Crystal  Symmetry  Case  Theory  Surface energy σ [J/m²]
SrLaInO4  Pca2_1  (110) facet  r²SCAN  1.14
koutekite (Cu5As2)  -  (112) facet  r²SCAN  0.60
B32 LiAl  -  (110) facet  r²SCAN  0.81
HfTiRe  Imma  (110) facet  r²SCAN  2.72
A15 V3Sb  -  (110) facet  r²SCAN  2.31
NaCaYF6  P3  (10-11) facet  r²SCAN  0.75
Ti2Ta4Nb5  P-1  (01-4) surface  r²SCAN  2.28
V5SiC2  Immm  (110) surface  r²SCAN  2.80
Ta5Si3B  P6_3/mcm  (10-10) facet  r²SCAN  2.39
CuTi7(CO3)16  P-1  (-111) facet  r²SCAN  0.45
cubic BaSnO3  -  (110) facet  r2SCAN+rVV10  1.68
PdAg2S  Cmcm  (130) facet  RPBE  0.39